| Crystal | Space group | System | Theory | Ionization potential [eV] |
|---|---|---|---|---|
| TlGaSe2 | I4/mcm | (110) surface | r2SCAN+rVV10 | 4.68 |
| B2TeO6 | P21/c | (010) surface | r2SCAN+D4 | 8.43 |
| Zn2TeSe | R3m, #160 | (11-20) facet | r2SCAN+rVV10 | 5.53 |
| In2BiO3F3 | Pca21, #29 | (010) facet | DFT (r2SCAN) | 6.87 |
| silver antimonate | C2/m, #12 | (001) facet | DFT (r2SCAN) | 5.58 |
| Cr2Sr5O7 | Immm, #71 | (001) facet | DFT (r2SCAN) | 2.12 |
| TiRbO3 | C2/m, #12 | (001) facet | DFT (r2SCAN) | 4.27 |
| ZnCa5O6 | C2/m, #12 | (131) facet | DFT (r2SCAN) | 4.35 |
| zinc tungstate | F-43m, #216 | (110) facet | DFT (r2SCAN) | 8.37 |
| ZnBeSi2As4 | Pc, #7 | (010) facet | DFT (r2SCAN) | 5.24 |
| SrCuScS3 | Cmcm | (130) surface | DFT (r2SCAN) | 4.25 |
| SrBr2 | Pa-3 | (111) surface | r2SCAN+rVV10 | 7.30 |
| Sc2TeS2 | Immm, #71 | (011) facet | r2SCAN+rVV10 | 5.76 |
| Zn3Cs4F10 | Cmce, #64 | (111) facet | DFT (r2SCAN) | 6.12 |
| Hf7PdO16 | C2/c, #15 | (221) facet | DFT (r2SCAN) | 6.53 |
| potassium digermanate | P21/c, #14 | (001) facet | DFT (r2SCAN) | 4.40 |